Computed values

| Compound | System | Method | Remark | Result |
|---|---|---|---|---|
| the reaction Ni(CH3CH(CH2)CH3)(tmeda)Cl* → Ni(tmeda)Cl* + CH3CH(CH2)CH3* on Al-terminated NiAl(100) | tmeda: tetramethylethylenediamine | harmonic transition-state theory on r2SCAN+rVV10//rev-vdW-DF2 | the same calculation in rev-vdW-DF2 missed its lab check on barriers; no saddle, as the path falls straight to the products; further bonds break past the saddle | log10 of the forward rate constant in s⁻¹ (200 °C) 13.0; log10 of the forward rate constant in s⁻¹ (300 °C) 13.1; log10 of the forward rate constant in s⁻¹ (400 °C) 13.1; log10 of the backward rate constant in s⁻¹ (300 °C, per site at unit coverages) -16.3 |
| Si0.5Ge0.5(100)-(2×1), with one H on each dimer atom | etch step (*Ge)(*Si)(*SiH)GeH + H(g) → (*Ge)(*Si)GeH2 + *SiH• (H• breaking the Ge-Si dimer bond, from the Ge side), at a site with one Ge that starts bonded to H at 1.54, Si at 2.40, Si at 2.46 and Ge at 2.44 Å, whose 2.46 Å bond breaks, 1.22 nm² cell | rev-vdW-DF2//r2SCAN+rVV10 | not checked against measurements; one random arrangement of the alloy | reaction energy (from the separated reactants to the product) -1.26 eV |
| O_i near the SiO2/Si0.5Ge0.5(001) interface, Si0.5Ge0.5 coherently strained to Si | 0.8 Å into the Si0.5Ge0.5 from interface 2, bonded to 2 Si at charge 0, bonded to 2 Si at charge -2 | hybrid DFT (HSE06) | one site in one model; one charge is only metastable; its rebonding leaves an atom further out short of a bond; not converged with the cell's size; its depth differs with its charge; this method missed its lab check; includes rebonding | vertical level above valence band of Si0.5Ge0.5 (charge -1 to 0) 0.29 eV; relaxation energy after the vertical transition (charge -1 to 0) 2.26 eV; mass-weighted displacement ΔQ between the charge states (0/-1) 11.7 amu^½ Å |
| N-doped Si3Ge (P-4m2, 3.12% of Ge sites substituted, 3.8×10²⁰ cm⁻³) | ordered alloy, periodic array of neutral dopants, at the undoped r2SCAN lattice, site symmetry m, no spin-orbit coupling | TASK on r2SCAN geometries | not checked against measurements; another form is close in energy, and other methods may prefer it; one dopant per cell can't show mixed charge states | number of free carriers per dopant in the host's bands 0.00 |